1. triclinic NaLiC2O4 [#1]: DFT-HSE06 magnetic moment 0.0 μB/atom
2. triclinic SiHBr3·H2O [#1]: rVV10 magnetic moment 0.0 μB/atom
3. CsK2As [Fm-3m]: r2SCAN+rVV10 magnetic moment 0.0 μB/atom
4. LaOsI [P-3m1]: r2SCAN+rVV10 magnetic moment 0.0 μB/atom